Compound  Space group  Case  Theory  Result
TaTiN2  P3m1, no. 156  (0001) biaxial strain, ε = +0.8%  GGA-PBEsol  density of states within about 0.2 eV of the Fermi level 0.680 states/eV per atom; mean Fermi velocity 2.844 10⁵ m/s; energy relative to the unstrained cell 0.913 meV/atom; mean in-plane stress, positive in tension 1.992 GPa
VNiSi  F-43m  -  GGA-PBE  density of states within about 0.2 eV of the Fermi level 1.335 states/eV per atom; mean Fermi velocity 1.344 10⁵ m/s; spin polarisation near the Fermi level 83.38 %; largest spin moment on one atom 0.783 μB